First-principles data

compound  space group  system  theory  remark  result
brownmillerite-type Ca₂Al₂O₅  -  Zn dopant on an Al site (Zn_{Al}) (6-fold site), 1 of 8 replaced  DFT (PBEsol)  -  substitution energy 5.8 eV
Pd₃AgS₄  #84  N dopant on a S site (N_{S}), 1 of 16 replaced  PET-OMAD-S+D3(BJ) (machine-learned potential)  -  substitution energy 3.0 eV
Ta₂Sn₂S₇Se  #156  P dopant on a S site (P_{S}) (site 1 of 7), 1 of 28 replaced  r2SCAN+D3(BJ)  -  lattice constant a 3.530 Å; lattice constant c 23.84 Å; mean distance from the doped site to its 3 nearest neighbours 2.540 Å; change in volume per atom -0.352 %
Ba2CoReO6  Fm-3m  Nb substituting for Re, 1 in 4  DFT (r2SCAN)  not the ground state  net spin moment of the cell 10 μB; largest spin moment on one atom 2.592 μB